{"formula": "clean Si(001)-2×1", "case": "band of the rock of GeH3 bonded to Ge (2 modes per cell) at the reacting site after the step GeH4(g) → GeH3* + H* (at neighbouring atoms of two dimers in one row (bare Si and bare Ge)), 2.4 nm² cell", "xc": "rev-vdW-DF2", "remark": "the product may have lower forms", "ω_harm (intensity-weighted mean) [cm⁻¹]": 440}
{"formula": "α-quartz silicon dioxide", "case": "F_O–Fᵢ complex, charge 0, C1 symmetry, local vibrational mode: the highest of 2, mainly a stretch of Si-F, in a phonon gap", "xc": "RPBE at r2SCAN's lattice", "remark": "its lab check passed, but had no case like this", "harmonic frequency ω [cm⁻¹]": 908}